Computed values

Compound, Space group, System, Functional, Average volume per atom [Å3/atom]
LuInGa2O6, "R3, no. 146", +0.8% isotropic strain within the (0001) plane, PET-MAD-S 1.6 (machine-learned potential), 11.4
Ru3RhAl4, "Im-3m, no. 229", -, GGA-PBEsol, 13.2
Fe2CoNi, "Pmmm, no. 47", under uniaxial strain of +0.5% in the [010] direction, GGA-PBEsol, 10.9
Sr4MgTi3O10, "I-4m2, no. 119", -, GGA-PBEsol, 13.0